Computed values

Compound; Symmetry; Functional; Result
AlPTe4; P-42c; HSE06; calculated band gap 1.0 eV
BeSiS3; Cmc21; HSE06+D3; volume 17 Å³ per atom